hexagonal Pd₂Ni₃La in P6/mmm was studied in r²SCAN, where its magnetisation equals 0.20 T and its spin polarisation at Fermi level equals -59 %. cubic AgSr₃Ba in Pm3̄m was studied in r²SCAN, where its magnetisation equals 0.001 T and its spin polarisation at Fermi level equals -10 %. trigonal NaMgS₂O₈ in P3̄m1 was studied in r²SCAN, where its magnetisation equals 0.076 T and its spin polarisation at Fermi level equals -99 %. Within r²SCAN, SrYOsO6 in P-31c is found to have a magnetisation of 0.086 T and a spin polarisation at Fermi level of 100 %.